Compound & Space group & Functional & Remark & Formation energy referenced to the Amm2 phases of In3GaN3As and Al3GaN3As [meV per atom] \\
\hline
Al2AsGaInN3 & Amm2 & r2SCAN+rVV10 & doubtful: it includes the strain energy of another functional's geometry & -74.92 \\